Simulation summary

Calculations on fragmentation of a free CaI molecule into Ca⁺ + I⁻ by inelastic electron scattering with PBE0-D3(BJ)//ωB97X-D3(BJ) (remark: not checked against measurements) yield a thermochemical threshold energy at 0 K of 6.00 eV. With ωB97M-V//ωB97X-D3(BJ), we obtain for the gas-phase ion-pair formation e⁻ + SnBr2 → SnBr⁺ + Br⁻ + e⁻ (remark: not checked against measurements) a thermochemical threshold energy at 0 K of 7.11 eV. With r²SCAN-D4//ωB97X-D3(BJ), we obtain for the gas-phase dissociative ionization e⁻ + SiH3(NH2) → SiH3 + NH2⁺ + 2 e⁻ (remark: not checked against measurements) a thermochemical threshold energy at 0 K of 15.14 eV. With B2GP-PLYP-D3(BJ)//ωB97X-D3(BJ), we obtain for the gas-phase ion-pair formation e⁻ + HfH(NMe2)2 → HfH(NMe2)⁺ + NMe2⁻ + e⁻ (remark: not checked against measurements) a thermochemical threshold energy at 0 K of 9.83 eV. With CCSD(T)//ωB97X-D3(BJ), we obtain for e + CoS2 → S + CoS+ + 2e (dissociative ionization, gas phase) (remark: not checked against measurements; a ground state's spin is unsure) a thermochemical threshold energy at 0 K of 10.84 eV. Calculations on the gas-phase dissociative electron attachment e⁻ + WFCl4 → WFCl3 + Cl⁻ with ωB97M-V//ωB97X-D3(BJ) (remark: not checked against measurements) yield a thermochemical threshold energy at 0 K of -0.63 eV. With ωB97M-V//ωB97X-D3(BJ), we obtain for the dipolar dissociation (DD) channel e + CoHCl2 → Cl⁻ + [CoHCl]⁺ + e (gas phase, rearranged cation) (remark: not checked against measurements; unsure, as CCSD(T) disagrees) a thermochemical threshold energy at 0 K of 7.53 eV. With PBE0-D3(BJ)//ωB97X-D3(BJ), we obtain for the gas-phase dissociative ionization e⁻ + Si(OtBu)3 → Si(OtBu)2⁺ + OtBu + 2 e⁻ (remark: not checked against measurements) a thermochemical threshold energy at 0 K of 10.68 eV. Calculations on the gas-phase dissociative ionization e⁻ + MoSF2 → MoSF⁺ + F + 2 e⁻ with ωB97M-V//ωB97X-D3(BJ) (remark: not checked against measurements) yield a thermochemical threshold energy at 0 K of 13.75 eV. Calculations on dissociative electron capture by gaseous SiFBrI2 to give SiFBrI⁻ and atomic iodine with r²SCAN-D4//ωB97X-D3(BJ) (remark: not checked against measurements) yield a thermochemical threshold energy at 0 K of 0.09 eV. Calculations on the gas-phase dissociative ionization e⁻ + MePO3H2 → PO(OH)2⁺ + CH3 + 2 e⁻ (parent molecule: methylphosphonic acid) with B2GP-PLYP-D3(BJ)//ωB97X-D3(BJ) (remark: not checked against measurements) yield a thermochemical threshold energy at 0 K of 11.94 eV. Calculations on the dissociative (e,2e) ionization of gas-phase Mg(NH2) to NH2⁺ and neutral Mg with r²SCAN-D4//ωB97X-D3(BJ) (remark: not checked against measurements) yield a thermochemical threshold energy at 0 K of 13.13 eV.